DFT results

AgZn5 (Cmmm) (under biaxial strain of +2.4% in the (001) plane) was studied in r2SCAN (remark: doubtful), where its strain energy per atom equals 5.349 meV/atom. Nb3W4Mo (P4/mmm) (under uniaxial strain of -1% in the [110] direction) was studied in PET-OMat-S (machine-learned potential), where its strain energy per atom equals 1.055 meV/atom and its stress along the uniaxial loading direction (positive for tension) equals -1.997 GPa. Within rigid-ion Morse (force field), Zr3GeO8 (I-42m) (+1.2% shear deformation between [001] and [110]) is found to have a strain energy per atom of -0.624 meV/atom and a shear stress of -1.302 GPa. Within MACE-MPA-0 (machine-learned potential), TaNbMn2Ni4 (P4/mmm) (+0.5% uniaxial strain along [001]) is found to have a strain energy per atom of 0.175 meV/atom and a stress along the uniaxial loading direction (positive for tension) of 0.844 GPa. barium orthosilicate (P2_1/m) (under biaxial strain of -1.2% in the (100) plane) was studied in MACE-MPA-0+D3(BJ) (machine-learned potential), where its strain energy per atom equals 1.464 meV/atom and its mean in-plane stress σ∥ (positive = tensile) equals -1.103 GPa. Within MACE-MPA-0 (machine-learned potential), Mn2NiPdAl4 (Pmmm) (under biaxial strain of +1.5% in the (001) plane) is found to have a strain energy per atom of 3.117 meV/atom and a mean in-plane stress σ∥ (positive = tensile) of 2.516 GPa. FePt4Ni4 (I4/mmm) (-1.6% uniaxial strain along [100]) was studied in EAM (force field), where its strain energy per atom equals 1.789 meV/atom and its stress along the uniaxial loading direction (positive for tension) equals -3.007 GPa. YGe2 (I41/amd) (-1% biaxial strain in the (001) plane) was studied in PET-OMat-S (machine-learned potential), where its strain energy per atom equals 1.914 meV/atom and its mean in-plane stress σ∥ (positive = tensile) equals -1.431 GPa. Within LDA, InGaMgO4 (R3m) (+1.6% biaxial strain in the (0001) plane) is found to have a strain energy per atom of 4.987 meV/atom and a mean in-plane stress σ∥ (positive = tensile) of 4.411 GPa. Within MACE-MPA-0 (machine-learned potential), CoPt4 (I4/mmm) (under biaxial strain of -0.8% in the (001) plane) is found to have a strain energy per atom of 1.769 meV/atom and a mean in-plane stress σ∥ (positive = tensile) of -2.442 GPa. Ti6MoFe (I4/mmm) (+0.75% uniaxial strain along [001]) was studied in PET-OMat-S (machine-learned potential), where its strain energy per atom equals 0.369 meV/atom and its stress along the uniaxial loading direction (positive for tension) equals 1.000 GPa. Within rev-vdW-DF2, GeAs2Te4 (R-3m) (under uniaxial strain of +1% in the [11-20] direction) is found to have a strain energy per atom of 0.582 meV/atom and a stress along the uniaxial loading direction (positive for tension) of 0.680 GPa. Within rVV10, C8H8OS2 (P-1) (biaxially strained by +1.5% in the (001) plane, cell otherwise fixed) is found to have a strain energy per atom of 0.320 meV/atom and a mean in-plane stress σ∥ (positive = tensile) of 0.388 GPa. Within CHGNet 0.3.0 (machine-learned potential), MgCd3Se4 (C2/m) (+3% uniaxial strain along [100], other dimensions held) is found to have a strain energy per atom of 5.517 meV/atom and a stress along the uniaxial loading direction (positive for tension) of 2.483 GPa. BaPb3 (R-3m) (+0.8% biaxial strain in the (0001) plane) was studied in PET-OMat-S (machine-learned potential), where its strain energy per atom equals 0.725 meV/atom and its mean in-plane stress σ∥ (positive = tensile) equals 0.403 GPa. Nb2V3Mo (R-3m) (biaxially strained by -3% in the (0001) plane, cell otherwise fixed) was studied in mBEEF, where its strain energy per atom equals 41.77 meV/atom and its mean in-plane stress σ∥ (positive = tensile) equals -15.89 GPa. body-centered cubic niobium metal (under uniaxial strain of -3% in the [001] direction) was studied in SevenNet-l3i5 (machine-learned potential), where its strain energy per atom equals 5.839 meV/atom and its stress along the uniaxial loading direction (positive for tension) equals -3.348 GPa. In3Ga3P5As (P3m1) (under uniaxial strain of -2% in the [1-100] direction) was studied in PET-MAD-S 1.6 (machine-learned potential), where its strain energy per atom equals 2.772 meV/atom and its stress along the uniaxial loading direction (positive for tension) equals -1.927 GPa. hafnium trisulfide (Cmcm) (under biaxial strain of +2% in the (010) plane) was studied in r2SCAN+D3(BJ), where its strain energy per atom equals 7.598 meV/atom and its mean in-plane stress σ∥ (positive = tensile) equals 2.958 GPa. SiO2 (P6222) (+2.4% uniaxial strain along [0001]) was studied in MACE-MPA-0 (machine-learned potential), where its strain energy per atom equals 2.723 meV/atom and its stress along the uniaxial loading direction (positive for tension) equals 2.677 GPa. CsRbPtH4 (I-4m2) (under uniaxial strain of +2% in the [100] direction) was studied in optB88-vdW, where its strain energy per atom equals 0.245 meV/atom and its stress along the uniaxial loading direction (positive for tension) equals 0.178 GPa. Within MACE-MPA-0 (machine-learned potential), Sn5Si3 (P-4m2) (+1.12% shear strain between [110] and [001]) is found to have a strain energy per atom of 0.217 meV/atom and a shear stress of 0.219 GPa. MnP-type vanadium monosulfide (under biaxial strain of -1.6% in the (010) plane) was studied in CHGNet 0.3.0 (machine-learned potential), where its strain energy per atom equals 4.782 meV/atom and its mean in-plane stress σ∥ (positive = tensile) equals -3.210 GPa. HgPb3Se2Te2 (Cmmm) (-2.4% biaxial strain in the (010) plane) was studied in r2SCAN (remark: doubtful), where its strain energy per atom equals 16.63 meV/atom. Nb2Si3C5 (I-4m2) (biaxially strained by -3.6% in the (001) plane, cell otherwise fixed) was studied in SevenNet-l3i5 (machine-learned potential), where its strain energy per atom equals 41.46 meV/atom and its mean in-plane stress σ∥ (positive = tensile) equals -15.81 GPa. TaTi3C2Ge2 (Pmm2) (under uniaxial strain of +1.6% in the [001] direction) was studied in r2SCAN-L, where its strain energy per atom equals 2.519 meV/atom and its stress along the uniaxial loading direction (positive for tension) equals 3.903 GPa. Within MACE-MPA-0 (machine-learned potential), NdPd2Sn2 (I4/mmm) (under uniaxial strain of -1% in the [100] direction) is found to have a strain energy per atom of 0.244 meV/atom and a stress along the uniaxial loading direction (positive for tension) of -0.314 GPa. zinc orthovanadate (R-3m) (under biaxial strain of +2% in the (0001) plane) was studied in MACE-MPA-0 (machine-learned potential), where its strain energy per atom equals 5.017 meV/atom and its mean in-plane stress σ∥ (positive = tensile) equals 3.356 GPa. InGaSSe (R3m) (-0.8% biaxial strain in the (0001) plane) was studied in rVV10, where its strain energy per atom equals 0.947 meV/atom and its mean in-plane stress σ∥ (positive = tensile) equals -0.733 GPa. Within r2SCAN, Fe3Co (Immm) (+4.5% biaxial strain in the (010) plane) (remark: doubtful) is found to have a strain energy per atom of 43.18 meV/atom. Within PET-OMat-S (machine-learned potential), MnFe11Ir4 (Pm-3m) (under biaxial strain of +1.6% in the (001) plane) is found to have a strain energy per atom of 4.625 meV/atom and a mean in-plane stress σ∥ (positive = tensile) of 3.613 GPa. krypton (Fm-3m) (under biaxial strain of +3% in the (111) plane) was studied in MACE-MPA-0+D3(BJ) (machine-learned potential), where its strain energy per atom equals 0.369 meV/atom and its mean in-plane stress σ∥ (positive = tensile) equals -0.096 GPa.